formula, space group, case, theory, remark, result
reaction Sc(Me-amd)Cp2* → Sc(Me-amd)(Cp)* + (Cp)* on Al/Sc-terminated Al3Sc(111) precovered with 6.9 CH3 per nm², -, "2.03 nm² cell, Me-amd: N,N'-dimethylacetamidinate", harmonic transition-state theory on optB88-vdW//rev-vdW-DF2, "the same calculation in rev-vdW-DF2 missed its lab check on clean surfaces' barriers; only an estimate, as no saddle converged; may be too fast, as any rise to the separated fragments isn't counted", "lg(k_fwd/s⁻¹) at 200 °C -8.1; lg(k_fwd/s⁻¹) at 300 °C -4.7; lg(k_fwd/s⁻¹) at 400 °C -2.2; common logarithm of the reaction probability per surface collision from the gas phase at 300 °C, layer blocking not included -15.9"
P63mc GaN containing 2.7×10²¹ cm⁻³ of As_N substitutional defects (6.25% of N sites), -, "ordered neutral dopants, r2SCAN lattice parameters of the pristine host, site symmetry 3m", r2SCAN, not checked against measurements, interatomic distance from As averaged over its first nearest neighbors (1NN) 2.202 Å; minimum nearest-neighbor bond length d_min of As 2.192 Å; longest bond length around As 2.232 Å; As displacement from the substitutional site 0.10 Å; average bond length of the replaced host atom before doping 1.948 Å
Nb-doped Σ11 (113)[1-10] symmetric tilt grain boundary in fcc Ir, -, solute coverage of one atom per 0.86 nm², PBEsol, the same calculation in r2SCAN missed its lab check, solute segregation energy to the lowest-energy site from a substitutional site in bulk Ir (negative if bound) -0.12 eV
amorphous Ga2O3, -, "O atom (bonded to 3 Ga; 3.00 Å from the defect) at an O vacancy (charge 0; the missing O was bonded to 3 Ga; nearest metals Ga at 1.6 Å, Ga at 1.8 Å, Ga at 2.1 Å, Ga at 3.1 Å and Ga at 3.3 Å)", LAK on r2SCAN geometries, such values missed their lab check; a learned potential made the glass, C_Q(¹⁷O) 5.06 MHz
"amorphous multicomponent oxide with In, Ga and Zn cations in a mole ratio of 1:4:1", -, "In atom (bonded to 6 O; 3.35 Å from the defect) at interstitial H (charge -1; as a hydroxyl; nearest metals Ga at 2.2 Å, Ga at 2.7 Å, Ga at 2.7 Å, Ga at 2.8 Å and In at 3.0 Å)", LAK on r2SCAN geometries, "such values missed their lab check, which had only other elements; a learned potential made the glass; metals trap two of the electrons, and in HSE06 such forms are almost never as stable as charge +1; includes a lasting rearrangement of the glass", QCC C_Q for In-115 134 MHz
periclase (MgO), -, "Ga–Sc defect pair (Ga_Mg–Sc_Mg), charge -1, spin 1/2, about C2v symmetry, nucleus: Mg with 6 O at 2.09 to 2.16 Å, 2.88 Å from the atom with the most spin, mean of 4 alike", HSE06, the isotropic part lacks core polarization, ²⁵Mg Fermi contact term a_iso -1.23 MHz; anisotropic ²⁵Mg hyperfine coupling constant b (A∥ = a + 2b) -0.43 MHz
orthorhombic Si2CN4, No. 41, interstitial Pt atom, r2SCAN with HSE06 band edges, a lower state may be missing, ZPL position for hole capture by a center of charge -2 3.59 eV; relaxation energy for hole capture in charge state -2 0.82 eV; mean phonon energy Eph for capture of a hole by the -2 charge state 96 meV; classical activation energy for non-radiative capture of a hole by the defect with charge -2 2.35 eV; PL band width W(300 K) for hole capture by the -2 state 0.68 eV
amorphous Ga-Zn oxide (Ga:Zn = 1:1), -, "O atom (bonded to 1 Ga and 2 Zn; 3.66 Å from the defect) at an O vacancy (charge +2; the missing O was bonded to 1 Ga and 3 Zn; nearest metals Ga at 2.1 Å, Zn at 2.2 Å, Zn at 2.3 Å, Zn at 2.4 Å and Zn at 3.7 Å)", r2SCAN, "not checked against measurements; a learned potential made the glass; without the cell's charged background, about 0.2 eV higher per unit of positive charge; with the core hole its sign may differ", "ΔEB(O 1s, initial state) with respect to the pristine-film O average 0.03 eV; defect-induced initial-state shift in the O 1s binding energy of the same atom 0.13 eV"
a-GaZnO (Ga:Zn = 1:2), -, "Zn atom (bonded to 4 O; 3.92 Å from the defect) at an O vacancy holding one H (charge -1; as H on metal; the missing O was bonded to 4 Zn; nearest metals Zn at 1.7 Å, Zn at 2.0 Å, Zn at 2.3 Å, Zn at 2.7 Å and Zn at 3.3 Å)", r2SCAN, "such values missed their lab check; a learned potential made the glass; it may ionize in a larger cell; metals trap two of the electrons, and in HSE06 such forms are almost never as stable as charge +1; includes a lasting rearrangement of the glass", QCC C_Q for Zn-67 -16.7 MHz; ηQ 0.53
MgZn7Se8, F-43m, "Ag on Mg's site, an ordered alloy, with the pure elements as reservoirs", HSE06, a lower state may be missing; not checked against measurements, "defect formation energy with EF halfway between the VBM and CBM 2.92 eV; defect charge state q (EF at midgap) -1 e; E_f(q = +1, EF = E_VBM) 3.46 eV; E_f(q = 0, EF = E_VBM) 3.53 eV; E_f(q = -1, EF = E_VBM) 4.16 eV"
reactant complex of the gas-phase protolysis Rh(Me-amd)(CO)2 + N2H4 → Rh(NH2NH)(CO)2 + HMe-amd, -, "singlet; HMe-amd: N,N'-dimethylacetamidine, Me-amd: N,N'-dimethylacetamidinate", PBE0-D3(BJ)//ωB97X-D3(BJ), not checked against measurements, "enthalpy minus the summed enthalpies of the isolated reactants, all at 298 K -24.4 kJ mol⁻¹"
baddeleyite (ZrO2), -, "interstitial H atom, using elemental reference phases for the atomic chemical potentials", HSE06, a lower state may be missing; not checked against measurements, defect formation energy with EF halfway between the VBM and CBM -0.14 eV
a-InZnO (In:Zn = 1:5), -, "In atom (bonded to 5 O; 2.84 Å from the defect) at an O vacancy holding one H (charge +1; as H on metal; the missing O was bonded to 2 In and 2 Zn; nearest metals Zn at 2.0 Å, In at 2.2 Å, Zn at 2.3 Å, In at 2.4 Å and In at 2.8 Å)", HSE06 on r2SCAN geometries, "such values missed their lab check, which had only other elements; a learned potential made the glass", QCC C_Q for In-115 315 MHz
"heavily sodium-doped ZnTe (F-43m, 1.1×10²¹ dopant atoms/cm³ on 6.25% of the zinc sites)", -, "neutral dopant repeated periodically, cell clamped at the dopant-free r2SCAN+rVV10 lattice, SO coupling ignored", LAK on r2SCAN geometries, not checked against measurements, "energy of the L-point electron valley measured from the conduction-band edge, without doping 0.256 eV; L-valley energy shift with respect to the CB edge due to doping -0.005 eV"
"germanium-doped c-BN (F-43m) (Ge on 1.56% of N sites, 1.3×10²¹ Ge atoms per cm³)", -, "non-SOC calculation, ordered array of charge-neutral dopants, undoped r2SCAN cell parameters, dopant point group 3m", TASK on r2SCAN geometries, "not checked against measurements; another form is close in energy, and other methods may prefer it", "calculated mean energy of the majority-spin Ge p level in the gap above the valence band edge 1.75 eV; calculated majority-spin Ge p gap-level bottom above the VBM 1.46 eV; calculated E_top(Ge p, majority spin, in gap) − E_VBM 2.04 eV; fractional occupation of the in-gap Ge p level in the majority spin channel 100 %; share on Ge of the majority-spin Ge p level in the gap 34 %"
alpha-Al2O3, R-3c, "Mn on Al's site, charge 0, spin 2, about C1 symmetry, nucleus: Mn with 6 O at 1.88 to 2.08 Å, part of the defect and with the most spin", DD-PBE0 on HSE06 geometries, "transition-metal guests' couplings missed their lab check; the orbital term is left out, and may be large", ⁵⁵Mn isotropic hyperfine coupling constant -151 MHz; ⁵⁵Mn dipolar HFC constant (A∥ − A_iso)/2 -35.2 MHz